Calculated properties

[r2SCAN] GeO4Ti (space group #109), neutral Ge vacancy defect, 48-atom cell (remark: doubtful: the moment doesn't fit the electron count, so bands are partly filled on this k-mesh): calculated largest E_g near the Fermi energy = 1.498 eV, calculated energy gap between occupied and unoccupied states = 0.000 eV
[HSE06+D3(BJ)] Hf4SSeTe6 (space group Pm), In substituting for Hf (site 2 of 4), 12.5% In: calculated energy gap between occupied and unoccupied states = 0.000 eV
[r²SCAN+SOC] AgAlLa4Zn2 (space group #12): electronic density of states near the Fermi level (within about 0.4 eV) = 0.889 states/eV per atom
[MACE-MPA-0 (machine-learned potential)] MoReS2Te2 (space group #44), neutral S-on-Re antisite defect, 24-atom cell, from the pure elements: E_f = 2.5 eV
[PBEsol] CrPPdPt4 (space group #123), Ir substitutional on Pt, 1 in 16: ΔE_sub = 0.3 eV
[PBEsol] Mg4Rh5Zn (space group P4/mmm): average volume per atom = 14 Å^3/atom
[HSE06] Sn3Ge8Si3 (space group P1), Pb substituting for Si (next to 4 Ge), 1 in 6: electronic density of states near the Fermi level (within about 0.4 eV) = 0.030 states/eV per atom
[r2SCAN] GeSb2Te4 (GST124), neutral Te vacancy defect (next to 6 Sb) in a sheet, 28-atom cell: vertical distance between the top and bottom atoms = 11.09 angstrom, mean outward relaxation of the nearest neighbours around the defect = -0.144 angstrom, max. displacement of host atoms = 0.346 angstrom
[r2SCAN] TaAs2 (tantalum diarsenide) (space group #139): average volume per atom = 17 Å^3/atom
[HSE06] Nb4W5Mo (space group P4/mmm), (110) surface, 9.0 Å film (remark: doubtful: it includes the strain energy of another functional's geometry): surface energy per unit area = 3.2 J/m²
[PBEsol] Sc4SiZn3 (space group #166), neutral Sc-on-Zn antisite defect (next to 8 Sc, 3 Si and 3 Zn), 32-atom cell: electronic density of states near the Fermi level (within about 0.4 eV) = 0.826 states/eV per atom
[PET-MAD-S 1.6 (machine-learned potential)] β-Cu4Ti: average volume per atom = 12 Å^3/atom